SCAN gives MgSc2Ti [P4/mmm] a formation energy per atom of 0.01 eV atom⁻¹.

PBEsol predicts that AgAlTeSe [Pm] has a longitudinal sound speed in the polycrystalline material of 3.567 km/s, a transverse acoustic velocity vT in polycrystalline form of 1.706 km/s and a Debye temperature derived from elastic moduli of 190.2 K.

PET-OMAD-S+D3(BJ) (machine-learned potential) gives Hg2Cd2Se3Te [Pm] (remark: without LO-TO splitting) a highest-frequency Γ mode without LO–TO splitting of 198 cm^-1.

In experiments on ZrB2 (P6/mmm), a = 3.17, c = 3.53 Å and the density is 6.118 g/cm³. r²SCAN predicts that AlB2-type zirconium diboride [P6/mmm] has a lattice constant a of 3.169 Å, a unit-cell parameter c of 3.549 Å, a theoretical density of 6.071 g/cm3, an average nearest-neighbor distance ⟨dNN⟩ of 2.069 Å and a mean bond length at the Zr site for 12-fold coordination of 2.549 Å.

PET-OMAD-S (machine-learned potential) gives YAuZnIn [F-43m] a cell volume per atom of 19.8 Å³ per atom.

GFN1-xTB (tight binding) predicts that SnGe4 [R3m] has a cell volume per atom of 25.9 Å³ per atom.

r²SCAN predicts that WSe3 (tungsten triselenide) [Im-3] (-1% equibiaxial strain in (001)) has an E(ε) − E(0) of 2.666 meV per atom and a mean in-plane stress (negative in compression) of -1.953 GPa.

PBEsol predicts that Ta2WAl [P4/mmm] has a DOS within ~0.2 eV of EF of 0.541 states/eV per atom, an avg. Fermi velocity vF of 3.792 10⁵ m/s, a polycrystalline shear modulus in the Voigt-Reuss-Hill approximation of 91.41 GPa, a VRH Young's modulus of 239.1 GPa, a C11 of 291.0 GPa and a C12 of 179.0 GPa.

WC gives YGaF6 [Fm-3m] a CBM effective mass of 0.61 m_0.

PBEsol predicts that Zr2InS [R3m] has a bulk resistivity at room temperature of 36.6 micro-ohm cm.

MACE-MPA-0 (machine-learned potential) gives Ti2V3Ni [R-3m] a formation energy per atom of -0.09 eV atom⁻¹.

PBEsol predicts that Rb2KPdCl5F [Cm] has a DOS within ~0.4 eV of EF of 0.314 states/eV per atom, a polycrystalline shear modulus in the Voigt-Reuss-Hill approximation of 4.95 GPa, a VRH Young's modulus of 13.75 GPa, a maximum zone-centre phonon frequency ω_max of the modelled cell of 443.3 cm^-1, a mixing enthalpy with respect to I4/m Rb2KPdF6 and I4/m Rb2KPdCl6 of -4.815 meV per atom and a νH of 0.389.

LDA predicts that RbTl2NbSe4 [I-42m] (at 2 GPa) has a calculated bandgap of 1.75 eV.

PBEsol predicts that AuAlI4 [I-4] (remark: doubtful) has a hole effective mass mh* harmonically averaged over directions of 0.681 m_0.

r²SCAN gives Ca4BiSe2I [I4/mmm] a CBM effective mass of 0.34 m_0.

LAK predicts that LaTi2Ga2 [I4/mmm] has a DOS within ~0.2 eV of EF of 0.746 states/eV per atom, a spin polarisation near the Fermi level of 8.38 % and a maximum local spin moment of 0.866 Bohr magnetons.